Calculated properties

Within PBE+D3(BJ), a sheet of beta-GaSe (P63/mmc) (1 layer) is found to have a mean distance to the nearest neighbour of 2.469 Å, a height between the outermost atoms of 4.834 Å and a lattice constant a of 3.777 Å. Fe2SeTe (Pmmn) was studied in MACE-MPA-0 (machine-learned potential), where its volume equals 17.3 Å³/atom. Within DFT-PBEsol, the (100) surface plane of SnSiO4 (P-421m) (6.7 Å film) is found to have an ionization energy of 7.72 eV. Within MACE-MPA-0 (machine-learned potential), Cu3TaSe2S2 (Cmm2) is found to have an energy of mixing from Cu3TaSe4 and Cu3TaS4 in the P-43m structure of -1.829 meV/atom.